Relaxed structures from a DFT study of an adatom of Mo on free-standing monolayer MoSi2N4

They can include metastable forms and reference structures, such as a clean host or a free molecule. Learned potentials proposed many of the starting structures, and made any amorphous part.

A slab (Mo37N144Si72, charge +2, net moment 2 μB), relaxed in r2SCAN+rVV10:
253
Lattice="17.3378 0 0 -8.6689 15.015 0 0 0 23" pbc="T T F"
N 1.446 0.832 7.123
N 4.335 0.833 7.125
N 7.224 0.833 7.126
N 10.113 0.833 7.125
N 13.002 0.832 7.123
N 15.893 0.832 7.121
N 0.001 3.335 7.123
N 2.89 3.335 7.127
N 5.779 3.335 7.129
N 8.669 3.335 7.129
N 11.558 3.335 7.127
N 14.447 3.335 7.123
N -1.445 5.838 7.121
N 1.446 5.837 7.125
N 4.335 5.837 7.128
N 7.224 5.837 7.128
N 10.113 5.837 7.128
N 13.002 5.837 7.125
N -2.89 8.34 7.123
N 0 8.34 7.123
N 2.89 8.338 7.127
N 5.779 8.339 7.127
N 8.669 8.339 7.127
N 11.558 8.339 7.127
N -4.335 10.842 7.124
N -1.445 10.843 7.123
N 1.445 10.842 7.124
N 4.335 10.841 7.126
N 7.224 10.841 7.126
N 10.113 10.841 7.126
N -5.779 13.344 7.124
N -2.89 13.345 7.125
N 0 13.345 7.125
N 2.889 13.344 7.124
N 5.779 13.344 7.124
N 8.669 13.344 7.124
Si 0 1.666 7.599
Si 2.89 1.666 7.604
Si 5.779 1.667 7.607
Si 8.669 1.667 7.607
Si 11.558 1.666 7.604
Si 14.448 1.666 7.599
Si -1.445 4.17 7.599
Si 1.445 4.169 7.605
Si 4.335 4.169 7.609
Si 7.224 4.169 7.609
Si 10.113 4.169 7.609
Si 13.002 4.169 7.604
Si -2.89 6.672 7.601
Si 0 6.672 7.601
Si 2.89 6.671 7.607
Si 5.779 6.671 7.609
Si 8.669 6.671 7.608
Si 11.558 6.671 7.607
Si -4.335 9.174 7.604
Si -1.445 9.175 7.602
Si 1.445 9.174 7.604
Si 4.335 9.173 7.607
Si 7.224 9.173 7.607
Si 10.113 9.173 7.607
Si -5.78 11.676 7.605
Si -2.89 11.677 7.604
Si 0 11.677 7.604
Si 2.89 11.676 7.605
Si 5.779 11.675 7.605
Si 8.669 11.675 7.605
Si -7.224 14.178 7.603
Si -4.334 14.179 7.605
Si -1.445 14.179 7.606
Si 1.445 14.179 7.605
Si 4.334 14.178 7.603
Si 7.224 14.178 7.602
N 0 1.666 9.343
N 2.889 1.667 9.347
N 5.779 1.668 9.35
N 8.669 1.668 9.35
N 11.559 1.667 9.347
N 14.448 1.666 9.343
N -1.445 4.172 9.343
N 1.445 4.17 9.349
N 13.003 4.17 9.349
N -2.891 6.671 9.344
N 0.002 6.671 9.344
N -4.336 9.174 9.347
N -1.445 9.175 9.345
N 1.446 9.174 9.347
N 4.335 9.172 9.35
N 7.224 9.172 9.35
N 10.113 9.172 9.349
N -5.781 11.676 9.347
N -2.89 11.677 9.347
N 0 11.677 9.347
N 2.891 11.676 9.347
N 5.78 11.675 9.348
N 8.668 11.675 9.348
N -7.225 14.179 9.346
N -4.335 14.179 9.348
N -1.445 14.18 9.348
N 1.446 14.179 9.348
N 4.336 14.179 9.346
N 7.224 14.178 9.346
N 4.332 4.17 9.353
N 7.224 4.17 9.352
N 10.116 4.17 9.352
N 2.89 6.668 9.351
N 5.779 6.67 9.352
N 8.669 6.67 9.352
N 11.558 6.668 9.351
Mo -1.445 2.502 10.578
Mo 1.445 2.5 10.585
Mo 4.334 2.501 10.591
Mo 7.224 2.501 10.591
Mo 10.114 2.501 10.591
Mo 13.003 2.5 10.585
Mo -2.89 5.006 10.585
Mo 0 5.006 10.585
Mo 2.887 5.002 10.596
Mo 5.779 5.003 10.593
Mo 8.669 5.003 10.593
Mo 11.56 5.002 10.596
Mo -1.445 7.507 10.584
Mo 1.447 7.506 10.587
Mo 4.334 7.504 10.592
Mo 7.224 7.504 10.592
Mo 10.114 7.504 10.592
Mo 13.001 7.506 10.587
Mo -2.89 10.008 10.587
Mo 0 10.008 10.587
Mo 2.891 10.008 10.588
Mo 5.78 10.007 10.59
Mo 8.668 10.007 10.59
Mo 11.557 10.008 10.588
Mo -4.335 12.511 10.588
Mo -1.445 12.511 10.588
Mo 1.446 12.511 10.588
Mo 4.335 12.51 10.588
Mo 7.224 12.509 10.589
Mo 10.113 12.51 10.588
Mo -5.78 15.013 10.588
Mo -2.89 15.013 10.589
Mo 0 15.013 10.589
Mo 2.891 15.013 10.588
Mo 5.78 15.012 10.586
Mo 8.668 15.012 10.586
N -0.003 1.675 11.823
N 2.887 1.667 11.831
N 5.779 1.666 11.832
N 8.67 1.666 11.832
N 11.562 1.667 11.831
N 14.451 1.675 11.823
N -1.445 4.167 11.827
N 1.428 4.159 11.844
N 4.332 4.167 11.836
N 7.224 4.168 11.834
N 10.116 4.167 11.836
N 13.02 4.16 11.843
N -2.891 6.673 11.824
N 0.001 6.673 11.824
N 2.887 6.671 11.835
N 5.779 6.67 11.835
N 8.669 6.67 11.835
N 11.561 6.671 11.835
N -4.335 9.175 11.829
N -1.445 9.173 11.828
N 1.446 9.175 11.829
N 4.334 9.173 11.832
N 7.224 9.173 11.833
N 10.114 9.173 11.832
N -5.78 11.676 11.83
N -2.89 11.676 11.829
N 0 11.676 11.829
N 2.891 11.677 11.83
N 5.78 11.676 11.831
N 8.669 11.676 11.831
N -7.226 14.179 11.83
N -4.336 14.179 11.83
N -1.445 14.179 11.83
N 1.446 14.179 11.83
N 4.336 14.179 11.83
N 7.224 14.181 11.831
Si 0.011 1.632 13.536
Si 14.437 1.635 13.537
Si -1.447 4.213 13.539
Si 2.895 1.663 13.566
Si 5.781 1.665 13.571
Si 8.667 1.665 13.571
Si 11.554 1.663 13.567
Si 1.468 4.177 13.569
Si 4.342 4.17 13.574
Si 7.224 4.169 13.573
Si 10.107 4.17 13.574
Si 12.982 4.176 13.57
Si -2.898 6.694 13.555
Si 0.008 6.694 13.555
Si 2.894 6.676 13.573
Si 5.781 6.672 13.574
Si 8.668 6.672 13.574
Si 11.554 6.675 13.572
Si -4.339 9.181 13.568
Si -1.445 9.181 13.566
Si 1.449 9.181 13.568
Si 4.336 9.174 13.571
Si 7.224 9.172 13.572
Si 10.112 9.174 13.571
Si -5.779 11.675 13.568
Si -2.89 11.679 13.568
Si 0 11.679 13.568
Si 2.89 11.675 13.568
Si 5.779 11.67 13.57
Si 8.669 11.67 13.57
Si -7.22 14.167 13.567
Si -4.333 14.177 13.568
Si -1.445 14.179 13.569
Si 1.443 14.177 13.568
Si 4.331 14.168 13.567
Si 7.224 14.16 13.566
N -1.445 5.874 14.043
N 1.445 0.826 14.059
N 4.334 0.831 14.057
N 7.224 0.831 14.057
N 10.114 0.832 14.057
N 13.003 0.826 14.059
N 15.893 0.83 14.057
N -0.005 3.316 14.102
N 2.892 3.333 14.068
N 5.781 3.333 14.06
N 8.668 3.333 14.06
N 11.556 3.333 14.068
N 14.453 3.317 14.101
N 1.44 5.838 14.065
N 4.334 5.837 14.062
N 7.224 5.836 14.06
N 10.114 5.837 14.062
N 13.008 5.838 14.065
N -2.893 8.35 14.056
N 0.003 8.35 14.056
N 2.889 8.341 14.058
N 5.779 8.339 14.059
N 8.669 8.339 14.059
N 11.559 8.341 14.058
N -4.335 10.846 14.055
N -1.445 10.845 14.054
N 1.445 10.846 14.055
N 4.334 10.841 14.057
N 7.224 10.84 14.057
N 10.114 10.841 14.057
N -5.778 13.343 14.057
N -2.889 13.346 14.055
N 0 13.346 14.055
N 2.888 13.343 14.056
N 5.778 13.341 14.059
N 8.67 13.341 14.059
Mo -1.415 3.395 15.879

A slab (Mo37N144Si72, charge +2, net moment 6 μB), relaxed in r2SCAN+rVV10:
253
Lattice="17.3378 0 0 -8.6689 15.015 0 0 0 23" pbc="T T F"
N 1.446 0.834 6.884
N 4.335 0.835 6.888
N 7.224 0.835 6.889
N 10.114 0.834 6.888
N 13.003 0.834 6.884
N 15.893 0.834 6.883
N 0.001 3.337 6.884
N 2.89 3.337 6.887
N 5.779 3.337 6.889
N 8.669 3.337 6.889
N 11.558 3.337 6.887
N 14.448 3.337 6.884
N -1.445 5.84 6.885
N 1.445 5.839 6.888
N 4.335 5.839 6.889
N 7.224 5.839 6.89
N 10.113 5.839 6.889
N 13.003 5.839 6.888
N -2.89 8.342 6.888
N 0 8.342 6.888
N 2.89 8.341 6.889
N 5.78 8.341 6.89
N 8.669 8.341 6.89
N 11.558 8.341 6.889
N -4.334 10.844 6.888
N -1.445 10.844 6.888
N 1.445 10.844 6.888
N 4.335 10.844 6.888
N 7.224 10.844 6.888
N 10.114 10.844 6.888
N -5.779 13.346 6.885
N -2.889 13.347 6.888
N 0 13.347 6.888
N 2.889 13.346 6.885
N 5.779 13.346 6.884
N 8.669 13.346 6.884
Si 0.001 1.669 7.36
Si 2.89 1.669 7.366
Si 5.779 1.669 7.369
Si 8.669 1.669 7.369
Si 11.558 1.669 7.366
Si 14.448 1.669 7.361
Si -1.445 4.172 7.362
Si 1.445 4.171 7.366
Si 4.335 4.171 7.369
Si 7.224 4.171 7.37
Si 10.113 4.171 7.369
Si 13.003 4.171 7.366
Si -2.89 6.674 7.367
Si 0 6.674 7.367
Si 2.89 6.673 7.369
Si 5.78 6.673 7.37
Si 8.669 6.673 7.37
Si 11.558 6.673 7.369
Si -4.335 9.176 7.368
Si -1.445 9.176 7.368
Si 1.445 9.176 7.368
Si 4.335 9.175 7.369
Si 7.224 9.175 7.369
Si 10.113 9.175 7.369
Si -5.779 11.678 7.367
Si -2.89 11.678 7.368
Si 0 11.678 7.368
Si 2.89 11.678 7.367
Si 5.779 11.678 7.366
Si 8.669 11.678 7.366
Si -7.223 14.18 7.362
Si -4.334 14.181 7.367
Si -1.445 14.181 7.368
Si 1.444 14.181 7.367
Si 4.334 14.18 7.362
Si 7.224 14.18 7.361
N 0.001 1.669 9.105
N 2.889 1.67 9.11
N 5.779 1.669 9.112
N 8.669 1.669 9.112
N 11.56 1.67 9.11
N 14.447 1.669 9.105
N -1.445 4.171 9.106
N 1.445 4.169 9.11
N 4.334 4.171 9.112
N 7.224 4.171 9.113
N 10.114 4.171 9.112
N 13.003 4.169 9.11
N -2.89 6.672 9.11
N 0 6.672 9.11
N 2.89 6.672 9.112
N 5.78 6.673 9.113
N 8.669 6.673 9.113
N 11.558 6.672 9.112
N -4.335 9.175 9.111
N -1.445 9.175 9.11
N 1.446 9.175 9.111
N 4.336 9.176 9.112
N 7.224 9.176 9.112
N 10.113 9.176 9.112
N -5.78 11.678 9.11
N -2.89 11.679 9.11
N 0 11.678 9.11
N 2.891 11.678 9.11
N 5.781 11.679 9.11
N 8.667 11.679 9.11
N -7.224 14.181 9.106
N -4.335 14.182 9.11
N -1.445 14.182 9.111
N 1.445 14.182 9.11
N 4.334 14.181 9.106
N 7.224 14.18 9.105
Mo 0.001 -0.001 10.342
Mo 2.89 0 10.349
Mo 11.559 0 10.349
Mo 14.447 -0.001 10.342
Mo -1.445 2.504 10.342
Mo -2.89 5.005 10.349
Mo 0 5.005 10.349
Mo -7.225 12.512 10.349
Mo 4.335 12.512 10.35
Mo 5.779 0.001 10.351
Mo 8.669 0.001 10.351
Mo 1.445 2.502 10.351
Mo 4.334 2.503 10.353
Mo 7.224 2.503 10.353
Mo 10.114 2.503 10.353
Mo 13.004 2.502 10.351
Mo 2.89 5.004 10.353
Mo 5.779 5.005 10.353
Mo 8.669 5.005 10.354
Mo 11.559 5.004 10.353
Mo -4.335 7.507 10.351
Mo -1.445 7.507 10.35
Mo 1.445 7.507 10.351
Mo 4.335 7.507 10.353
Mo 7.224 7.507 10.354
Mo 10.113 7.507 10.353
Mo -5.78 10.01 10.351
Mo -2.89 10.01 10.351
Mo 0 10.01 10.351
Mo 2.89 10.01 10.351
Mo 5.78 10.01 10.353
Mo 8.668 10.01 10.353
Mo -4.335 12.513 10.35
Mo -1.445 12.513 10.351
Mo 1.445 12.513 10.35
Mo 7.224 12.513 10.351
N -0.014 1.661 11.591
N 2.887 1.667 11.595
N 5.778 1.668 11.594
N 8.67 1.668 11.594
N 11.562 1.667 11.595
N 14.462 1.661 11.591
N -1.445 4.167 11.59
N 1.442 4.169 11.595
N 4.333 4.17 11.595
N 7.224 4.171 11.595
N 10.115 4.17 11.595
N 13.006 4.169 11.595
N -2.889 6.672 11.592
N 0 6.672 11.592
N 2.889 6.673 11.594
N 5.779 6.673 11.595
N 8.669 6.673 11.595
N 11.559 6.673 11.594
N -4.335 9.176 11.592
N -1.445 9.175 11.592
N 1.445 9.176 11.592
N 4.335 9.177 11.594
N 7.224 9.177 11.595
N 10.114 9.177 11.594
N -5.78 11.679 11.592
N -2.89 11.679 11.591
N 0 11.679 11.592
N 2.891 11.679 11.592
N 5.78 11.682 11.595
N 8.669 11.682 11.595
N -7.227 14.183 11.59
N -4.336 14.181 11.592
N -1.445 14.181 11.592
N 1.446 14.181 11.592
N 4.338 14.183 11.59
N 7.224 14.197 11.592
Si 0.03 1.686 13.302
Si 2.9 1.671 13.33
Si 5.782 1.669 13.332
Si 8.667 1.669 13.332
Si 11.549 1.671 13.33
Si 14.418 1.686 13.302
Si -1.445 4.179 13.32
Si 1.452 4.178 13.33
Si 4.337 4.173 13.333
Si 7.224 4.171 13.334
Si 10.111 4.173 13.333
Si 12.996 4.178 13.33
Si -2.89 6.676 13.33
Si 0.001 6.676 13.33
Si 2.891 6.675 13.332
Si 5.78 6.673 13.334
Si 8.668 6.673 13.334
Si 11.557 6.675 13.332
Si -4.334 9.176 13.331
Si -1.445 9.177 13.33
Si 1.444 9.176 13.331
Si 4.334 9.174 13.332
Si 7.224 9.172 13.333
Si 10.114 9.174 13.332
Si -5.777 11.676 13.33
Si -2.889 11.678 13.33
Si -0.001 11.678 13.33
Si 2.887 11.676 13.33
Si 5.777 11.668 13.33
Si 8.672 11.669 13.33
Si 7.224 14.146 13.304
Si -7.217 14.177 13.32
Si -4.332 14.18 13.33
Si -1.445 14.18 13.331
Si 1.442 14.18 13.329
Si 4.328 14.177 13.32
N 1.443 0.834 13.826
N 4.335 0.833 13.821
N 7.224 0.833 13.819
N 10.113 0.833 13.821
N 13.006 0.834 13.826
N -0.002 3.335 13.827
N 2.889 3.336 13.823
N 5.779 3.336 13.82
N 8.669 3.336 13.82
N 11.559 3.336 13.823
N 14.45 3.335 13.827
N -1.445 5.838 13.819
N 1.444 5.84 13.821
N 4.334 5.839 13.82
N 7.224 5.839 13.82
N 10.114 5.839 13.82
N 13.004 5.84 13.821
N -2.889 8.342 13.818
N 0 8.342 13.818
N 2.889 8.342 13.819
N 5.779 8.342 13.82
N 8.669 8.342 13.82
N 11.559 8.342 13.819
N -4.334 10.845 13.818
N -1.445 10.844 13.817
N 1.445 10.844 13.818
N 4.333 10.844 13.821
N 7.224 10.845 13.823
N 10.115 10.844 13.821
N -5.781 13.347 13.819
N -2.89 13.346 13.817
N 0 13.346 13.817
N 2.891 13.347 13.819
N 5.78 13.349 13.826
N 8.669 13.349 13.826
N 15.893 0.836 13.884
Mo 15.899 0.863 16.117

A slab (Mo37N144Si72, charge +1, net moment 5 μB), relaxed in r2SCAN+rVV10:
253
Lattice="17.3378 0 0 -8.6689 15.015 0 0 0 23" pbc="T T F"
N 1.445 0.835 6.904
N 4.335 0.835 6.909
N 7.224 0.835 6.911
N 10.114 0.835 6.911
N 13.003 0.835 6.909
N 15.892 0.835 6.904
N 0 3.338 6.906
N 2.89 3.337 6.909
N 5.78 3.337 6.911
N 8.669 3.337 6.911
N 11.558 3.337 6.911
N 14.448 3.337 6.909
N -1.445 5.84 6.909
N 1.445 5.84 6.909
N 4.335 5.839 6.91
N 7.224 5.839 6.911
N 10.114 5.839 6.911
N 13.003 5.839 6.91
N -2.889 8.342 6.909
N 0 8.342 6.909
N 2.889 8.342 6.909
N 5.779 8.341 6.909
N 8.669 8.341 6.909
N 11.559 8.341 6.909
N -4.333 10.844 6.907
N -1.444 10.844 6.909
N 1.444 10.844 6.909
N 4.333 10.844 6.906
N 7.224 10.843 6.904
N 10.114 10.843 6.904
N -5.778 13.347 6.904
N -2.889 13.347 6.909
N 0 13.347 6.91
N 2.889 13.347 6.909
N 5.778 13.347 6.904
N 8.669 13.347 6.903
Si 0 1.67 7.39
Si 2.89 1.669 7.395
Si 5.78 1.669 7.399
Si 8.669 1.669 7.4
Si 11.558 1.669 7.399
Si 14.447 1.669 7.395
Si -1.445 4.172 7.396
Si 1.445 4.172 7.396
Si 4.335 4.171 7.399
Si 7.224 4.171 7.4
Si 10.113 4.171 7.4
Si 13.003 4.171 7.399
Si -2.89 6.673 7.398
Si 0 6.674 7.397
Si 2.89 6.673 7.398
Si 5.779 6.673 7.399
Si 8.669 6.673 7.399
Si 11.558 6.673 7.399
Si -4.334 9.175 7.396
Si -1.445 9.176 7.397
Si 1.445 9.176 7.397
Si 4.334 9.175 7.396
Si 7.224 9.175 7.395
Si 10.114 9.175 7.395
Si -5.778 11.678 7.391
Si -2.889 11.678 7.396
Si 0 11.679 7.398
Si 2.889 11.678 7.396
Si 5.778 11.678 7.39
Si 8.669 11.678 7.388
Si -7.223 14.182 7.388
Si -4.333 14.181 7.395
Si -1.444 14.182 7.399
Si 1.444 14.182 7.399
Si 4.333 14.181 7.395
Si 7.223 14.182 7.388
N 0 1.67 9.13
N 2.891 1.668 9.135
N 5.779 1.669 9.137
N 8.669 1.669 9.138
N 11.559 1.669 9.137
N 14.447 1.668 9.135
N -1.445 4.171 9.135
N 1.445 4.171 9.135
N 4.335 4.17 9.137
N 7.224 4.171 9.138
N 10.114 4.171 9.138
N 13.003 4.17 9.137
N -2.89 6.673 9.136
N 0 6.673 9.135
N 2.89 6.673 9.136
N 5.78 6.673 9.137
N 8.669 6.674 9.137
N 11.558 6.673 9.137
N -4.335 9.176 9.135
N -1.445 9.176 9.135
N 1.445 9.176 9.135
N 4.335 9.176 9.135
N 7.226 9.176 9.134
N 10.112 9.176 9.134
N -5.778 11.678 9.13
N -2.89 11.679 9.135
N 0 11.679 9.136
N 2.89 11.679 9.135
N 5.778 11.678 9.13
N 8.669 11.677 9.128
N -7.222 14.182 9.128
N -4.335 14.183 9.135
N -1.445 14.182 9.137
N 1.445 14.182 9.137
N 4.335 14.183 9.134
N 7.222 14.182 9.128
Mo 0 0.002 10.367
Mo 2.89 0.001 10.377
Mo 5.779 0 10.381
Mo 8.669 0.001 10.381
Mo 11.559 0 10.381
Mo 14.448 0.001 10.377
Mo -1.445 2.503 10.377
Mo 1.445 2.503 10.377
Mo 4.335 2.503 10.381
Mo 7.224 2.503 10.382
Mo 10.114 2.503 10.382
Mo 13.003 2.503 10.381
Mo -2.89 5.005 10.379
Mo 0 5.005 10.378
Mo 2.89 5.005 10.379
Mo 5.78 5.005 10.381
Mo 8.669 5.005 10.382
Mo 11.558 5.005 10.381
Mo -4.335 7.508 10.379
Mo -1.445 7.508 10.379
Mo 1.445 7.508 10.379
Mo 4.335 7.508 10.379
Mo 7.224 7.508 10.381
Mo 10.114 7.508 10.381
Mo -5.779 10.01 10.377
Mo -2.89 10.01 10.378
Mo 0 10.01 10.379
Mo 2.89 10.01 10.378
Mo 5.779 10.01 10.377
Mo 8.669 10.01 10.377
Mo -7.222 12.512 10.367
Mo -4.334 12.513 10.377
Mo -1.445 12.513 10.379
Mo 1.445 12.513 10.379
Mo 4.334 12.513 10.377
Mo 7.223 12.512 10.367
N 0 1.665 11.619
N 2.887 1.667 11.625
N 5.778 1.668 11.626
N 8.669 1.668 11.626
N 11.56 1.668 11.626
N 14.451 1.667 11.625
N -1.444 4.17 11.623
N 1.445 4.17 11.623
N 4.334 4.171 11.625
N 7.224 4.171 11.626
N 10.114 4.171 11.626
N 13.004 4.171 11.625
N -2.89 6.674 11.624
N 0 6.673 11.623
N 2.89 6.674 11.624
N 5.779 6.674 11.625
N 8.669 6.675 11.626
N 11.559 6.674 11.625
N -4.336 9.177 11.623
N -1.445 9.176 11.623
N 1.445 9.176 11.623
N 4.336 9.177 11.623
N 7.224 9.18 11.625
N 10.114 9.18 11.625
N -5.783 11.681 11.619
N -2.891 11.679 11.623
N 0 11.679 11.624
N 2.891 11.679 11.623
N 5.783 11.681 11.619
N 8.669 11.694 11.616
N -7.238 14.173 11.616
N -4.338 14.179 11.625
N -1.446 14.181 11.625
N 1.446 14.181 11.625
N 4.338 14.179 11.625
N 7.238 14.173 11.616
Si 0 1.677 13.346
Si 8.669 11.639 13.322
Si -5.772 11.674 13.345
Si 5.772 11.674 13.345
Si -7.189 14.201 13.321
Si 7.189 14.201 13.321
Si 2.897 1.676 13.357
Si 5.783 1.671 13.36
Si 8.669 1.669 13.361
Si 11.555 1.671 13.36
Si 14.44 1.676 13.357
Si -1.446 4.174 13.356
Si 1.446 4.174 13.356
Si 4.336 4.173 13.359
Si 7.225 4.171 13.361
Si 10.113 4.171 13.361
Si 13.002 4.173 13.359
Si -2.889 6.674 13.358
Si 0 6.675 13.357
Si 2.889 6.674 13.358
Si 5.778 6.671 13.359
Si 8.669 6.67 13.36
Si 11.559 6.671 13.359
Si -4.332 9.174 13.356
Si -1.444 9.176 13.357
Si 1.444 9.176 13.357
Si 4.332 9.174 13.356
Si 7.221 9.165 13.356
Si 10.117 9.165 13.356
Si -2.887 11.678 13.356
Si 0 11.678 13.358
Si 2.887 11.678 13.356
Si -4.323 14.184 13.357
Si -1.442 14.182 13.359
Si 1.442 14.182 13.359
Si 4.323 14.184 13.356
N 1.443 0.832 13.858
N 4.334 0.834 13.857
N 7.224 0.834 13.855
N 10.114 0.834 13.855
N 13.004 0.834 13.857
N 15.895 0.832 13.858
N 0 3.335 13.852
N 2.889 3.338 13.856
N 5.779 3.337 13.855
N 8.669 3.337 13.855
N 11.559 3.337 13.855
N 14.449 3.338 13.856
N -1.444 5.839 13.852
N 1.444 5.839 13.852
N 4.334 5.84 13.854
N 7.224 5.84 13.855
N 10.114 5.84 13.855
N 13.004 5.84 13.854
N -2.89 8.342 13.852
N 0 8.342 13.852
N 2.89 8.342 13.852
N 5.778 8.342 13.855
N 8.669 8.343 13.857
N 11.56 8.342 13.855
N -4.336 10.845 13.853
N -1.445 10.844 13.852
N 1.445 10.844 13.852
N 4.336 10.846 13.853
N 7.225 10.846 13.857
N 10.113 10.847 13.858
N -5.782 13.347 13.857
N -2.889 13.346 13.855
N 0 13.346 13.854
N 2.889 13.346 13.855
N 5.782 13.347 13.857
N 8.669 13.347 13.902
Mo 8.665 13.338 16.097
